Computed values

electron-impact fragmentation of Y(NH2)3 gas into the positive ion Y(NH2)2⁺ and the negative ion NH2⁻ | ωB97M-V//ωB97X-D3(BJ) (remark: not checked against measurements) | Eth (thermochemical, 0 K) 8.99 eV
gaseous In(OH2), name: aquaindium | ωB97M-V without VV10//ωB97X-D3(BJ) (remark: not checked against measurements) | orientationally averaged static electronic polarizability 13.7 Å3